DFT results

Measurements on unstrained Al2CO (wurtzite, P63mc) find a density of 3.09 g/cm³ (X-ray density). r²SCAN predicts that aluminum monoxycarbide (P-4m2) (ε_biax = +1% in the (001) plane) has a lattice parameter a of 3.305 angstrom, a c-axis lattice parameter of 4.074 angstrom, a ρ_calc of 3.058 g cm⁻³, an average distance from each atom to its closest neighbor of 1.931 angstrom, a minimum first-shell distance around O of 1.962 angstrom and a longest center-to-vertex distance in the O coordination polyhedron of 1.962 angstrom.
GGA-PBEsol gives intermetallic CoCu2Ni (C2/m) a calculated Eg of 0.0 eV.
DFT-LDA predicts that SnGe4C (I-4m2) (2 GPa) has a volume of 19 A^3/atom.
PET-OMat-S (machine-learned potential) predicts that intermetallic Sc3Pt2Sn3 (P-62m) has a bulk elastic modulus of 89 GPa.
optPBE-vdW predicts that Ta2NbRu (P4/mmm) has a calculated Eg of 0.0 eV.
GGA-PBEsol predicts that scandium indium aluminum nitride (Sc3InAl2N6) (P-3m1) has an isotropically averaged refractive index n(λ → ∞) of 2.887.
DFT-LDA gives intermetallic Fe2CoZn (P4mm) a D(E) averaged from about 0.2 eV below to about 0.2 eV above EF of 0.883 states/eV per atom, a mean Fermi speed of 2.181 10⁵ m/s, a spin polarisation near the Fermi level of -59.76 % and a largest local spin magnetic moment μ_spin of 2.554 μ_B.
DFT-LDA gives In4PN3 (P-43m) (remark: doubtful: it includes the strain energy of another functional's geometry) an enthalpy of mixing ΔH_mix from the F-43m end members InP and InN of 128.4 meV per atom.
vdW-DF2 gives zirconium vanadium oxide (ZrV5O3) (P31m) an E_f of -1.4 eV atom⁻¹.
PET-OMAD-S (machine-learned potential) predicts that InGa3PSb3 (P3m1) has a lowest optical-branch frequency at the BZ center (negative for an imaginary mode) of 28.89 cm-1.
GGA-PBEsol predicts that intermetallic Co2Pt2CuAl (P4mm) has a transverse wave speed cT in a polycrystalline solid of 2.609 km/s and a θD^el of 373.2 K.
HSE12s predicts that Ni2AgIn (P4/mmm) has a lowest optical-branch frequency at the BZ center (negative for an imaginary mode) of 92.98 cm-1.
r²SCAN predicts that palladium nickel germanide (PdNiGe) (P4/nmm) (+0.5% uniaxial deformation along [110]) (remark: without LO-TO splitting) has a highest optical phonon frequency at Γ of 291 cm-1.
GGA-PBEsol gives RbKBaSrI6 (R3) a static dielectric constant of 6.
GGA-PBEsol predicts that Zn2SnSiSbP3 (P1) has an E_f of -0.1 eV atom⁻¹.
MS-PBEl predicts that Nb2BAs (P6_3/mmc) has an E_f of -0.7 eV atom⁻¹.
r²SCAN gives intermetallic CoZn2 (P-3m1) a lowest optical-branch frequency at the BZ center (negative for an imaginary mode) of 93.46 cm-1.
HSE predicts that intermetallic TaMo8 (I4/mmm) (+1.5% shear, axes [001] and [100]) has a calculated Eg of 0.0 eV.
MGGAC gives lithium indium oxide (I-42d) (remark: doubtful) an orientationally averaged effective hole mass (harmonic average) of 0.983 mₑ.
r²SCAN gives CsRbK2Cd4As4 (C2/m) (+2.4% uniaxial deformation along [001]) a longest center-to-vertex distance in the Rb coordination polyhedron of 3.923 angstrom and a mean transverse strain ε_trans of -0.617 %.
HSE predicts that Os4Si3Ge (R3) has a volume of 14 A^3/atom.
r²SCAN gives In4N3As (P3m1) (-3.6% uniaxial deformation along [0001]) (remark: doubtful: the k-mesh, or the interpolation on it, may be too coarse; without LO-TO splitting) a highest optical phonon frequency at Γ of 551 cm-1.
GGA-PBEsol gives intermetallic HfBi2 (P4/nmm) a volume of 26 A^3/atom.
optB86b-vdW predicts that intermetallic WNi3 (I4/mmm) (5 GPa) has a D(E) averaged from about 0.2 eV below to about 0.2 eV above EF of 0.685 states/eV per atom and a mean Fermi speed of 3.146 10⁵ m/s.
HSE gives magnesium aluminum indium oxide (Mg2Al3InO8) (Cm) (cell parameters taken from Mg2Al3GaO8) a calculated direct band gap of 5.773 eV.
vdW-DF-cx predicts that palladium platinum bromide (PdPtBr6) (R-3) (cell parameters taken from NiPtBr6) (remark: doubtful: a missing or small moment may come from starting with too little spin, or none) has a D(E) averaged from about 0.2 eV below to about 0.2 eV above EF of 0.790 states/eV per atom.
r²SCAN gives niobium monoselenide (P-6m2) a calculated Eg of 0.0 eV.
HSE gives tantalum niobium boride (Ta2NbB4) (Immm) (cell parameters taken from Ta2VB4) a D(E) averaged from about 0.2 eV below to about 0.2 eV above EF of 0.218 states/eV per atom.
GGA-PBEsol gives intermetallic Co2Pt2IrAl (P4mm) a bulk elastic modulus of 242 GPa.
GGA-PBEsol predicts that tantalum ruthenium silicide (TaRu5Si4) (P4/mmm) (remark: doubtful) has a lowest optical-branch frequency at the BZ center (negative for an imaginary mode) of 40.93 cm-1.
HSE predicts that beryllium lead sulfide (BePb3S4) (I-42m) has a lowest optical-branch frequency at the BZ center (negative for an imaginary mode) of -64.79 cm-1.
In the lab, Cu2SiS3 (phase not stated) shows a band gap of 2.56 eV. HISS gives Cu2SiS3 (Cmc2_1) a calculated Eg of 2.9 eV.